DFT results

TaNbC [P3m1]
functional: optB86b-vdW
D(E) averaged from about 0.2 eV below to about 0.2 eV above E_F: 0.292 states/eV per atom